PET-OMAD-S (machine-learned potential) run on tetragonal CoAgAl (I4mm, no. 107), +1.6% uniaxial strain along [001] finished: strain-induced change in total energy = 0.725 meV per atom, uniaxial stress (+ tensile, − compressive) = 1.077 GPa
PET-OMAD-S (machine-learned potential) run on Pb2SnTiO6 (P21/c), +3% biaxial strain in the (001) plane, other dimensions held finished: strain-induced change in total energy = 25.16 meV per atom, direction-averaged in-plane stress σip (positive for tension) = 9.786 GPa
PBE run on LiF (Fm-3m), +1% biaxial strain in the (001) plane finished: strain-induced change in total energy = 0.533 meV per atom, direction-averaged in-plane stress σip (positive for tension) = 1.155 GPa
MACE-MPA-0 (machine-learned potential) run on orthorhombic SnSi3Ge4 (Amm2, no. 38), +2.4% biaxial strain in the (010) plane finished: strain-induced change in total energy = 9.514 meV per atom, direction-averaged in-plane stress σip (positive for tension) = 2.606 GPa
SevenNet-l3i5 (machine-learned potential) run on In2GaAlO6 (Cm), -3.6% biaxial strain in the (100) plane, other dimensions held finished: strain-induced change in total energy = 31.09 meV per atom, direction-averaged in-plane stress σip (positive for tension) = -12.03 GPa
PW91 run on tetragonal Hf2ZrTiO8 (P-42m, no. 111), -2.4% biaxial strain in the (001) plane finished: strain-induced change in total energy = 17.21 meV per atom, direction-averaged in-plane stress σip (positive for tension) = -10.89 GPa
CHGNet 0.3.0 (machine-learned potential) run on Co5Ni (P2/m), +0.75% biaxial strain in the (001) plane finished: strain-induced change in total energy = 0.925 meV per atom, direction-averaged in-plane stress σip (positive for tension) = 1.969 GPa
Stillinger-Weber (force field) run on rhombohedral Cd2Zn3S5 (R3m, no. 160), +3.6% biaxial strain in the (0001) plane, other dimensions held finished: strain-induced change in total energy = 33.02 meV per atom, direction-averaged in-plane stress σip (positive for tension) = 6.354 GPa
PET-OMat-S (machine-learned potential) run on GdVO4 (I41/amd), +2% biaxial strain in the (110) plane, other dimensions held finished: strain-induced change in total energy = 9.680 meV per atom, direction-averaged in-plane stress σip (positive for tension) = 5.246 GPa
MACE-MPA-0 (machine-learned potential) run on zinc-blende ZnSe (F-43m), +2.4% uniaxial strain along [110] finished: strain-induced change in total energy = 2.906 meV per atom, uniaxial stress (+ tensile, − compressive) = 1.612 GPa
PBE run on ZnTe (F-43m), +3% biaxial strain in the (001) plane, other dimensions held finished: strain-induced change in total energy = 15.22 meV per atom, direction-averaged in-plane stress σip (positive for tension) = 2.561 GPa
PBE+D3(BJ) run on monoclinic P2Se3 (P2_1/c, no. 14), +1.2% uniaxial strain along [100] finished: strain-induced change in total energy = 0.487 meV per atom, uniaxial stress (+ tensile, − compressive) = 0.749 GPa